Task: estimate the GGA-PBEsol result for a neutral As vacancy (site 2 of 2) in Ga6P2As3Sb (Pmm2) (24-atom cell, from the pure elements).
Answer: defect formation enthalpy ΔH_f 2.78 eV

Task: estimate the GGA-PBEsol result for a neutral B vacancy defect (VB) in hexagonal RhB (32-site supercell, μ_B at the B-rich limit).
Answer: defect formation enthalpy ΔH_f 0.76 eV